Crystal, Space group, Theory, Atomic volume [Å^3/atom]
TiIF₃, "Cmcm, No. 63", r2SCAN+D4, 22.0
FeNiRh3Sn, I4/mmm, DFT-r2SCAN, 14.1
Lu₂HfO₄S, "Cmcm, No. 63", DFT-r2SCAN, 13.7
Li₃Fe₃MoO₈, "R3̄m, No. 166", r2SCAN+U, 10.1